Computed values

Calculations on the reaction Cl* + H* → HCl(g) (recombinative desorption) at two bonded surface atoms (Ge-Cl and Sn-H) on Ge(110) surface with its remaining dangling bonds terminated by H (1.36 nm² simulation cell) with RPBE//r²SCAN+rVV10 (remark: r2SCAN+rVV10 missed its lab check on barriers) yield an E$_{act}$ of 1.54 eV and a reverse reaction barrier relative to the adsorbed product state of 0.53 eV. Calculations on octafluorocyclobutane adsorbed on bare monoclinic HfO2(-111) (coverage 0.76 per nm², intact) with rev-vdW-DF2//r²SCAN+rVV10 (remark: not checked against measurements) yield an adsorption energy (negative if bound) of -0.41 eV. Calculations on a suspended 0.75 nm diameter [111]-oriented nanowire of elemental tantalum (space group Im$\bar{3}$m) (7-atom repeat unit, axial transport at 300 K) with PBEsol on rescaled r²SCAN geometries (remark: not checked against measurements; functionals differ widely on its moments) yield a ballistic conductance at E − E$_F$ = -0.2 eV of 4.13 G₀, a ballistic conductance at E − E$_F$ = -0.1 eV of 6.61 G₀, a ballistic conductance at E − E$_F$ = +0.1 eV of 9.12 G₀ and a ballistic conductance at E − E$_F$ = +0.2 eV of 11.3 G₀. With r²SCAN molecular dynamics, we obtain for the recoil ejection of GeH2 from the surface of Si0.5Ge0.5(100)-(2×1), with one H on each dimer atom, then modified (added HF: 0.8 per nm²) (kick along the outward normal to the group GeH2 as a whole, which has 1 Ge-Si and 1 Ge-Ge bonds to the surface and whose Ge lies 1.38 Å below the highest atom, 1.22 nm² cell at 0 K, one trajectory after a recoil of 5.391 eV) a largest substrate-atom displacement u$_{max}$ at the instant the emitted GeH$_2$ gets clear of 0.41 Å.